Calculated properties

| Compound | Space group | Case | Theory | γ_surf [J/m2] |
|---|---|---|---|---|
| LaIr2Ge2 | P4/nmm | (104) surface | DFT-r2SCAN | 1.4 |